| compound | space group | method | bulk modulus K [GPa] |
|---|---|---|---|
| Ga3TiN4 | Pm-3m, no. 221 | PET-OMAD-S (machine-learned potential) | 243 |
| TaScC2 | R-3m, no. 166 | PET-OMat-S (machine-learned potential) | 231 |
| Gd2Si2O7 (gadolinium pyrosilicate) | C2/m, no. 12 | DFT-r2SCAN | 141 |
| AgSbTe | C2/c | PET-OMat-S (machine-learned potential) | 20 |
| In2ZnZr | P4/mmm, no. 123 | PET-OMat-S (machine-learned potential) | 80 |
| Ir2CuPtAl4 | C222 | DFT-PBEsol | 202 |
| Al2CuTi | I-4m2, no. 119 | DFT-HSE06 | 115 |
| Pt3Co3MoCr2Ta3 | P-1, no. 2 | PET-OMat-S (machine-learned potential) | 214 |
| LaRuGeN | P4/nmm | DFT-HSE06 | 144 |
| NbSi4C5 | I-4m2, no. 119 | DFT-PBEsol | 212 |
| BaCaZn2Si2 | P-3m1 | PET-OMAD-S (machine-learned potential) | 50 |
| MgCd2WN4 | I-42m | DFT-PBEsol | 130 |